Computed values

Q: What does rev-vdW-DF2 give for Mn_3/GaAs(110) (clean surface) (lowest form found, unreacted with the surface) (remark: the same calculation in r2SCAN+rVV10 missed its lab check; an atom lies within the surface; rests on an intact structure that is metastable against reacting with the surface)?
A: The energy released per atom when isolated adatoms aggregate into the cluster (positive if exothermic) is 0.33 eV and the per-atom atomization energy of the supported cluster, to free atoms and the bare surface is 2.47 eV.

Task: estimate the GGA-PBEsol result for a 6-atom Co cluster on the β-Si3N4(10-10) surface terminated by 4.5 NH2 and 4.5 NH per nm² (lowest form found, unreacted with the surface) (remark: the same calculation in r2SCAN+rVV10 missed its lab check; may include a change of the surface itself; an atom lies within the surface).
Answer: energy released per atom when isolated adatoms aggregate into the cluster (positive if exothermic) 2.46 eV